First-principles data

formula; space group; case; method; result
SnO2; I-42d, no. 122; neutral interstitial hydrogen, O-rich case, periodic cell with 24 atoms; r2SCAN meta-GGA; defect formation energy 0.33 eV
Mn2TiB6; R-3m, no. 166; -; MACE-MPA-0 (machine-learned potential); energy of formation -0.53 eV per atom
Ti2S2Se; P-3m1, no. 164; two-dimensional crystal, 2-layer; PBE+D3(BJ); "mean distance to the nearest neighbour 2.335 Å; height between the outermost atoms 16.39 Å; mean spacing of the layers 9.644 Å"
(11-20) InAlAsBi surface; R3m, no. 160; slab thickness = 15.6 Å; DFT (PBE); calculated band gap 0.25 eV